[harmonic transition-state theory on RPBE//rev-vdW-DF2] the reaction Ru(acac)(CO)* → Ru(acac)* + CO* on Al-terminated RuAl(100), acac: acetylacetonate (remark: the saddle has no imaginary mode on a rigid slab; the barrier may be too low, as DFT didn't follow the whole path): base-10 logarithm of the forward reaction rate constant in s⁻¹ at 200 °C = -12.4, base-10 logarithm of the forward reaction rate constant in s⁻¹ at 300 °C = -8.1, base-10 logarithm of the forward reaction rate constant in s⁻¹ at 400 °C = -5.1, log10(k_rev/s⁻¹) at 300 °C, per site at unit coverages = 0.0
[harmonic transition-state theory on optB88-vdW//rev-vdW-DF2] bond scission of adsorbed CH3CH2I that gives C2H5* and I* on iridium (111) (remark: the same calculation in rev-vdW-DF2 missed its lab check on barriers; further bonds break past the saddle): base-10 logarithm of the forward reaction rate constant in s⁻¹ at 200 °C = 11.2, base-10 logarithm of the forward reaction rate constant in s⁻¹ at 300 °C = 11.5, base-10 logarithm of the forward reaction rate constant in s⁻¹ at 400 °C = 11.7, log10(k_rev/s⁻¹) at 300 °C, per site at unit coverages = 0.8, log₁₀ of the surface reaction probability per collision from the gas phase at 300 °C = 0.0